DFT results

| compound | case | functional | remark | result |
|---|---|---|---|---|
| formation of RuF4* and CH3CH(CH2)CH3* from Ru(CH3CH(CH2)CH3)F4* on RuAl(110) terminated by both Al and Ru atoms | - | optB88-vdW//rev-vdW-DF2 | the same calculation in rev-vdW-DF2 missed its lab check | forward activation barrier from the adsorbed reactant 1.71 eV |
| reaction Co(iPr-dad)2* → Co(iPr-dad)* + iPr-dad* on Si-terminated CoSi2(111) precovered with 16.1 Si per nm² | 1.49 nm² cell, iPr-dad: 1,4-diisopropyl-1,4-diazabutadiene | optB88-vdW//rev-vdW-DF2 | the same calculation in rev-vdW-DF2 missed its lab check on clean surfaces' barriers; the surface itself rearranges; only an estimate, as no saddle converged | forward activation barrier from the adsorbed reactant 1.51 eV; TS energy vs. gas-phase reactant -0.29 eV |
| reaction CH$_3$NH$_2$* → CH$_3$* + NH$_2$* on Mo/Si-terminated tetragonal MoSi$_2$(110) | - | optB88-vdW//rev-vdW-DF2 | the same calculation in rev-vdW-DF2 missed its lab check | forward activation barrier from the adsorbed reactant 2.28 eV; TS energy vs. gas-phase reactant 0.90 eV |
| reaction Ru(CH3C(CH2)CC(CH2)CH3)(dmpd)* → Ru(dmpd)* + CH3C(CH2)CC(CH2)CH3* on Ru(10-11) | dmpd: 2,4-dimethylpentadienyl | RPBE//rev-vdW-DF2 | close to its periodic image, so may depend on the cell's size | forward activation barrier from the adsorbed reactant 0.42 eV |
| the reaction Al(N(CH3)2)(iPr-amd)* → Al(iPr-amd)* + N(CH3)2* on Al/Cu-terminated η2-CuAl(001) (axes b < c < a) | iPr-amd: N,N'-diisopropylacetamidinate | optB88-vdW//rev-vdW-DF2 | the same calculation in rev-vdW-DF2 missed its lab check | forward activation barrier from the adsorbed reactant 1.02 eV |
| Zn(C$_2$H$_5$)F* fragmentation step giving ZnF* + C$_2$H$_5$* on an Pt(111) slab | - | rev-vdW-DF2 | this method missed its lab check; the saddle is mainly another motion than the bond's breaking | forward activation barrier from the adsorbed reactant 0.18 eV; TS energy vs. gas-phase reactant -0.97 eV |
| the reaction Mo((CH3)3CN)2(N(CH3)2)2* → Mo((CH3)3CN)(N(CH3)2)2* + (CH3)3CN* on Mo(110) precovered with 14.3 Zn per nm² | 1.75 nm² cell | RPBE//rev-vdW-DF2 | the reactant is unbound in this method, so this means little | forward activation barrier from the adsorbed reactant 2.60 eV |
| splitting of adsorbed SiCl$_2$ into adsorbed SiCl and one chlorine adatom on the silicon-terminated (210) face of HfSi (axis lengths b < c < a) | - | optB88-vdW//rev-vdW-DF2 | the same calculation in rev-vdW-DF2 missed its lab check | forward activation barrier from the adsorbed reactant 0.06 eV; TS energy vs. gas-phase reactant -2.56 eV |